## TaSr3As3O (Pnma, #62)
r2SCAN+rVV10 results
bulk modulus: 50 GPa

## Zr2Si2SbTe (P4/nmm, #129)
DFT-r2SCAN results
volume: 21.6 Å³ per atom

## Ga3RbO5 (Pbcm, #57)
DFT-r2SCAN results
depth of the self-trapped hole's level: 1.92 eV
hole self-trapping energy: 0.77 eV

## Sn4Ta3Ti6C6 (R-3m, #166)
DFT-r2SCAN results
formation energy: -0.75 eV per atom

## Bi2SeS2 (Pnma)
G₀W₀@r2SCAN (with r2SCAN's spin-orbit coupling added) results
calculated least direct gap by G0W0 with spin-orbit coupling: 1.25 eV
calculated excess of the least direct gap over the band gap by G0W0 with spin-orbit coupling: 0.00 eV

## Al4Cu2S7 (C2, #5)
DFT-HSE06 results
calculated band gap: 3.19 eV

## NH4C4H4(CH2O2N) (P-1)
r2SCAN+rVV10 results
formation energy: -0.46 eV per atom

## Zn5S3F4 (P-4m2)
r2SCAN+rVV10 results
binding energy of a hydrogen-like donor: 76.8 meV
orbital radius of a hydrogen-like donor: 12.2 Å